1. Zr2Co2Al (Immm), (010) surface, 15.6 Å film: DFT-PBEsol density of states within about 0.2 eV of the Fermi level 0.871 states/eV per atom
2. Ti2MoAu (P4/mmm), (110) surface, 11.3 Å film: BLYP density of states within about 0.2 eV of the Fermi level 0.973 states/eV per atom
3. Ti4MgN5(0 0 1) surface (Immm), 7.5 Å film: DFT-r2SCAN density of states within about 0.2 eV of the Fermi level 0.590 states/eV per atom
4. GaY3Se2(0 1 0) surface (Immm), 14.4 Å film: r²SCAN+rVV10 density of states within about 0.2 eV of the Fermi level 0.246 states/eV per atom
5. Co2CuAl3 (P4/mmm), (110) surface, 8.0 Å film: DFT-PBEsol density of states within about 0.2 eV of the Fermi level 0.611 states/eV per atom
6. Cu2Pd3V (P4/mmm): DFT-r2SCAN density of states within about 0.2 eV of the Fermi level 0.762 states/eV per atom
7. MoPAs(1 1 0) surface (C2/m), 8.9 Å film: DFT-HSE06 density of states within about 0.2 eV of the Fermi level 0.343 states/eV per atom
8. Al2Cu4TiSc(1 1 0) surface (I4_1/amd), 10.7 Å film: DFT-PBEsol density of states within about 0.2 eV of the Fermi level 0.548 states/eV per atom
9. Al4NiLa2Ge2 (I4/mmm): r²SCAN+rVV10 density of states within about 0.2 eV of the Fermi level 0.499 states/eV per atom
10. SnNbHf(0 0 1) surface (I4/mmm), 15.2 Å film: r²SCAN+SOC density of states within about 0.2 eV of the Fermi level 0.400 states/eV per atom
11. Mg3Zn2 (Immm), (100) surface, 6.6 Å film: MS0 (remark: doubtful) density of states within about 0.2 eV of the Fermi level 0.449 states/eV per atom
12. CuHf2Ge2(0 0 1) surface (C2/m), 8.6 Å film: r²SCAN+SOC density of states within about 0.2 eV of the Fermi level 0.617 states/eV per atom
13. CuIr8(1 0 0) surface (I4/mmm), 12.1 Å film: HISS density of states within about 0.2 eV of the Fermi level 0.749 states/eV per atom
14. AlWNbTi(1 1 0) surface (P4mm), 4.6 Å film: DFT-r2SCAN density of states within about 0.2 eV of the Fermi level 1.027 states/eV per atom
15. Sn4Ni (P4/nbm): DFT-r2SCAN (remark: doubtful: it relaxed to a cell whose proportions differ from the given one's by over 8%) density of states within about 0.2 eV of the Fermi level 0.350 states/eV per atom
16. Au4LaBa(11-20) surface (P6/mmm), 4.8 Å film: SOGGA (remark: doubtful) density of states within about 0.2 eV of the Fermi level 0.427 states/eV per atom
17. Ir2Ti3Ge3(10-10) surface (P-62m), 6.1 Å film: optB88-vdW density of states within about 0.2 eV of the Fermi level 0.828 states/eV per atom
18. Mo5Ti2(0001) surface (R-3m), 12.7 Å film: DFT-HSE06 density of states within about 0.2 eV of the Fermi level 0.653 states/eV per atom
19. PtAs(10-10) surface (P6_3/mmc), 13.4 Å film: DFT-PBEsol density of states within about 0.2 eV of the Fermi level 0.479 states/eV per atom
20. AgNi2Si (P4/mmm): DFT-HSE06 density of states within about 0.2 eV of the Fermi level 0.249 states/eV per atom, mean Fermi velocity 8.085 10⁵ m/s
21. Ti5Sb (Cmmm): DFT-PBEsol density of states within about 0.2 eV of the Fermi level 1.166 states/eV per atom, shear modulus (Hill average) 52.01 GPa, Young's modulus (Hill average) 136.8 GPa, Poisson's ratio (Hill average) 0.315, longitudinal speed of sound in a polycrystal 5.742 km/s, transverse speed of sound in a polycrystal 2.986 km/s
22. Sn2InMg7(1 0 0) surface (I4/mmm), 9.6 Å film: DFT (LDA) density of states within about 0.2 eV of the Fermi level 0.331 states/eV per atom
23. Cr3N2 (R-3c), (0001) surface, 7.1 Å film: DFT-PBEsol density of states within about 0.2 eV of the Fermi level 0.954 states/eV per atom
24. EuRu2As2, (101) film, about 8 Å thick: PBEsol+U density of states within about 0.2 eV of the Fermi level 0.836 states/eV per atom, spin polarisation near the Fermi level 2.84 %, largest spin moment on one atom 6.731 μB